V3Ti4 (P21/m) by r2SCAN meta-GGA -> shear modulus 42 GPa, Young modulus 112 GPa
Ga3Fe7 (C2/m) by r2SCAN meta-GGA -> shear modulus 49 GPa, Young modulus 134 GPa
YAuSi (P63mc) by GGA-PBEsol -> shear modulus 46 GPa, Young modulus 119 GPa
ThCrN2 (P4/mmm) by r2SCAN meta-GGA -> shear modulus 121 GPa, Young modulus 298 GPa
RhRuMn6 (P4/mmm) by r2SCAN meta-GGA -> shear modulus 73 GPa, Young modulus 184 GPa
Cu3ZrSi2 (C2/m) by r²SCAN+rVV10 -> shear modulus 69 GPa, Young modulus 180 GPa
langasite-type Fe3Sr3SbSi2O14 by r²SCAN+U+rVV10 -> shear modulus 33 GPa, Young modulus 89 GPa
NiLaBN (P4/nmm) by r2SCAN meta-GGA -> shear modulus 61 GPa, Young modulus 163 GPa
TaRu2 (I4/mmm) by r2SCAN meta-GGA -> shear modulus 86 GPa, Young modulus 232 GPa
Al3La4O10 (I4/mmm) by GGA-PBEsol -> shear modulus 106 GPa, Young modulus 269 GPa
WZrLi2O6 (R3) by GGA-PBEsol -> shear modulus 75 GPa, Young modulus 184 GPa
Bi2O2(BO3) (Cmc21) by r2SCAN meta-GGA -> shear modulus 45 GPa, Young modulus 114 GPa
ZnCo7N2 (Fm-3m) by r2SCAN meta-GGA -> shear modulus 111 GPa, Young modulus 285 GPa
pilsenite (Bi4Te3) (R-3m) by GGA-PBEsol -> shear modulus 26 GPa, Young modulus 64 GPa
Ni19Ge12 (C2) by r2SCAN meta-GGA -> shear modulus 62 GPa, Young modulus 167 GPa
ThO (Fm-3m) by r2SCAN meta-GGA -> shear modulus 84 GPa, Young modulus 218 GPa
ThOSe (P4/nmm) by r2SCAN meta-GGA -> shear modulus 64 GPa, Young modulus 163 GPa
TbScTe (P4/nmm) by r²SCAN+rVV10 -> shear modulus 45 GPa, Young modulus 112 GPa
Mg5SeS4 (I4/mmm) by r2SCAN meta-GGA -> shear modulus 55 GPa, Young modulus 132 GPa
V3Ta2Si (P63/mmc) by r2SCAN meta-GGA -> shear modulus 76 GPa, Young modulus 203 GPa
Mg7Sn (P-6m2) by r2SCAN meta-GGA -> shear modulus 17 GPa, Young modulus 46 GPa
Sr4V4O11 (C2) by r2SCAN meta-GGA -> shear modulus 59 GPa, Young modulus 148 GPa
Hf2Se3S3 (Pm) by r²SCAN+rVV10 -> shear modulus 23 GPa, Young modulus 58 GPa
InTi3H (Pm-3m) by r2SCAN meta-GGA -> shear modulus 56 GPa, Young modulus 143 GPa
Ni2Mg3Ge (Fd-3m) by r2SCAN meta-GGA -> shear modulus 61 GPa, Young modulus 150 GPa
CdI2-type HfSe2 by r²SCAN+D4 -> shear modulus 22 GPa, Young modulus 53 GPa
MgCl2O8 (P21/c) by r2SCAN meta-GGA -> shear modulus 22 GPa, Young modulus 55 GPa
Bi4CaS7 (C2/m) by r²SCAN+rVV10 -> shear modulus 24 GPa, Young modulus 60 GPa
Fe3Rh (Fm-3m) by r2SCAN meta-GGA -> shear modulus 87 GPa, Young modulus 229 GPa
Ni3Er4Si (Pmm2) by r2SCAN meta-GGA -> shear modulus 28 GPa, Young modulus 75 GPa
ScHf (Pmma) by r2SCAN meta-GGA -> shear modulus 48 GPa, Young modulus 120 GPa
Ga2IrSi2 (C2/m) by r2SCAN meta-GGA -> shear modulus 41 GPa, Young modulus 111 GPa